Simulation summary

When a Zn atom (bonded to 4 O and 1 H; to 4 O without the defect; 1.94 Å from the defect) at interstitial H (charge -1; as H on metal; nearest metals In at 1.8 Å, Zn at 1.9 Å, Zn at 2.1 Å, Zn at 2.3 Å and In at 3.2 Å) in amorphous InGaZnO4 quenched at 3 K/ps is calculated with LAK on r2SCAN geometries (remark: such values missed their lab check; a learned potential made the glass; usually not the lowest form at this charge; includes a lasting rearrangement of the glass), the nuclear quadrupole coupling constant C_Q of ⁶⁷Zn is 11.0 MHz.
We ran LAK on r2SCAN geometries on a Zn atom (bonded to 4 O; 2.39 Å from the defect) at an O vacancy holding one H (charge +1; as H on metal; the missing O was bonded to 1 In and 3 Zn; nearest metals Zn at 1.9 Å, Zn at 2.0 Å, In at 2.3 Å, Zn at 2.4 Å and Zn at 3.1 Å) in a-InZnO (In:Zn = 1:3) (remark: such values missed their lab check; a learned potential made the glass) and found that its nuclear quadrupole coupling constant C_Q of ⁶⁷Zn is 41.0 MHz.